Calculated properties

Formula	Symmetry	Case	Theory	Result
ordered RuGe0.75Si0.25	R3	+2% biaxial strain parallel to (11-20), zero out-of-plane strain	PBE	mean NN distance 2.462 Å; shortest Ge–neighbor distance in the first coordination shell 2.466 Å; longest Ge–neighbour distance in the first coordination sphere 3.098 Å
CuCo5S8	F-43m	+1% biaxial strain in the (111) plane, other dimensions held	PBEsol	mean NN distance 2.183 Å; shortest Cu–neighbor distance in the first coordination shell 2.216 Å; longest Cu–neighbour distance in the first coordination sphere 2.218 Å
VCr2N3	R32	in the VW2N3 lattice	PBE	mean NN distance 2.149 Å; mean distance d_avg of the 6 nearest atoms from the Cr site 2.159 Å
CoPt2NiSi4	Pm	+2.25% shear strain between [001] and [010]	PBEsol	mean NN distance 2.304 Å; shortest Pt–neighbor distance in the first coordination shell 2.367 Å; longest Pt–neighbour distance in the first coordination sphere 2.838 Å
Pb3Ge5	Pm	in the Sn3Ge5 lattice	r²SCAN	mean NN distance 2.703 Å; mean distance d_avg of the 4 nearest atoms from the Pb site 2.938 Å
ZnTe	F-43m	+1.5% biaxial strain in the (001) plane, other dimensions held	PBE	mean NN distance 2.704 Å; shortest Te–neighbor distance in the first coordination shell 2.704 Å; longest Te–neighbour distance in the first coordination sphere 2.704 Å
TiVSnS6	-	nanosheet, both in-plane lattice constants changed by -1%	PBEsol	mean NN distance 2.379 Å; thickness between the outermost atoms 2.976 Å; shortest Ti–neighbor distance in the first coordination shell 2.388 Å; longest Ti–neighbour distance in the first coordination sphere 2.425 Å
Hf4AlN3	P63/mmc	+1.5% biaxial strain in the (0001) plane, other dimensions held	PBE	mean NN distance 2.355 Å; shortest Al–neighbor distance in the first coordination shell 2.978 Å; longest Al–neighbour distance in the first coordination sphere 3.244 Å
Mo2PtAg	Pmm2	-3.6% strain along [010], no Poisson relaxation	LDA	mean NN distance 2.648 Å; shortest Ag–neighbor distance in the first coordination shell 2.659 Å; longest Ag–neighbour distance in the first coordination sphere 2.825 Å
ordered GaSb0.75As0.25	P-43m	+2% strain along [001], no Poisson relaxation	PBEsol	mean NN distance 2.577 Å; shortest Sb–neighbor distance in the first coordination shell 2.649 Å; longest Sb–neighbour distance in the first coordination sphere 2.651 Å
Ru2RhPt	P3m1	-3.6% uniaxial strain along [1-100], other dimensions held	PBEsol	mean NN distance 2.602 Å; shortest Ru–neighbor distance in the first coordination shell 2.569 Å; longest Ru–neighbour distance in the first coordination sphere 2.722 Å
Ba2LaCu3O7	Pmmm	+3% biaxial strain parallel to (001), zero out-of-plane strain	PBE	mean NN distance 2.177 Å; shortest Cu–neighbor distance in the first coordination shell 1.875 Å; longest Cu–neighbour distance in the first coordination sphere 2.235 Å
Ti2AgCu3Al2	Pm	-4.5% biaxial strain parallel to (010), zero out-of-plane strain	PBE	mean NN distance 2.472 Å; shortest Cu–neighbor distance in the first coordination shell 2.377 Å; longest Cu–neighbour distance in the first coordination sphere 2.938 Å
GeY2S4	I-4m2	in the GeSb2S4 lattice	PBEsol	mean NN distance 2.673 Å; mean distance d_avg of the 6 nearest atoms from the Y site 2.695 Å
Ga5AlP3Sb3	R3	in the Ga5AlAs3Sb3 lattice	PBEsol	mean NN distance 2.482 Å; mean distance d_avg of the 4 nearest atoms from the P site 2.482 Å
LaInV2O8	I-4m2	on the lattice of LaYV2O8	PBEsol	mean NN distance 1.828 Å; mean distance d_avg of the 8 nearest atoms from the In site 2.379 Å
wurtzite AlAs	P6_3mc	+3.6% biaxial strain parallel to (10-10), zero out-of-plane strain	PBEsol	mean NN distance 2.496 Å; shortest Al–neighbor distance in the first coordination shell 2.496 Å; longest Al–neighbour distance in the first coordination sphere 2.544 Å
SnZnSSe	-	sheet	LDA	mean NN distance 2.375 Å; thickness between the outermost atoms 2.600 Å; lattice constant a 3.883 Å; length of lattice vector b 4.496 Å; mean distance d_avg of the 3 nearest atoms from the Zn site 2.290 Å
MnNiP2S6	-	nanosheet, uniaxially strained by -1% along a shortest lattice vector	PBE	mean NN distance 2.141 Å; thickness between the outermost atoms 3.183 Å; shortest Mn–neighbor distance in the first coordination shell 2.580 Å; longest Mn–neighbour distance in the first coordination sphere 2.595 Å; in-plane transverse strain 0.292 %
ordered Zn0.75Cd0.25Br2	-	nanosheet, in the Zn3CoBr8 lattice	r²SCAN	mean NN distance 2.631 Å; thickness between the outermost atoms 3.078 Å; mean distance d_avg of the 6 nearest atoms from the Cd site 2.733 Å
ordered Ga0.5In0.5N	P4/mmm	in the ScInN2 lattice	PBEsol	mean NN distance 2.277 Å; mean distance d_avg of the 6 nearest atoms from the Ga site 2.286 Å
HfZrVSe6	-	sheet, +0.5% biaxial strain in its plane	PBEsol	mean NN distance 2.675 Å; thickness between the outermost atoms 10.69 Å; shortest Se–neighbor distance in the first coordination shell 2.578 Å; longest Se–neighbour distance in the first coordination sphere 2.970 Å
MnFeCoPd	Amm2	+3% biaxial strain parallel to (001), zero out-of-plane strain	PBE	mean NN distance 2.559 Å; shortest Mn–neighbor distance in the first coordination shell 2.581 Å; longest Mn–neighbour distance in the first coordination sphere 3.238 Å
TiBiFe2O6	R3	-3% biaxial strain parallel to (11-20), zero out-of-plane strain	PBEsol	mean NN distance 1.959 Å; shortest Ti–neighbor distance in the first coordination shell 1.919 Å; longest Ti–neighbour distance in the first coordination sphere 2.027 Å
wurtzite InN	P6_3mc	+3% biaxial strain parallel to (0001), zero out-of-plane strain	PBEsol	mean NN distance 2.194 Å; shortest In–neighbor distance in the first coordination shell 2.194 Å; longest In–neighbour distance in the first coordination sphere 2.200 Å
GeSSe	P3m1	in the SnSSe lattice	PBE+D3(BJ)	mean NN distance 2.569 Å; mean distance d_avg of the 6 nearest atoms from the Ge site 2.580 Å
YScGaN3	I4mm	on the lattice of YScAlN3	PBEsol	mean NN distance 2.112 Å; mean distance d_avg of the 6 nearest atoms from the Ga site 2.260 Å
SnPtSe4	-	nanosheet, both in-plane lattice constants changed by -1.5%	PBE	mean NN distance 2.560 Å; thickness between the outermost atoms 3.068 Å; shortest Se–neighbor distance in the first coordination shell 2.530 Å; longest Se–neighbour distance in the first coordination sphere 2.718 Å
NaSrTa2O6	Cmmm	+2% biaxial strain in the (001) plane, other dimensions held	LDA	mean NN distance 2.147 Å; shortest O–neighbor distance in the first coordination shell 1.993 Å; longest O–neighbour distance in the first coordination sphere 2.005 Å
PdNi3Ge2Si2	Pm	+2% biaxial strain parallel to (001), zero out-of-plane strain	PBE	mean NN distance 2.390 Å; shortest Si–neighbor distance in the first coordination shell 2.340 Å; longest Si–neighbour distance in the first coordination sphere 2.947 Å
Sc2ZnSiO6	P2_1/c	under +0.75% shear between [100] and [010]	PBEsol	mean NN distance 1.871 Å; shortest O–neighbor distance in the first coordination shell 1.768 Å; longest O–neighbour distance in the first coordination sphere 1.817 Å
WMo3S8	Pmm2	on the lattice of WMo3Se8	rev-vdW-DF2	mean NN distance 2.444 Å; mean distance d_avg of the 3 nearest atoms from the S site 2.446 Å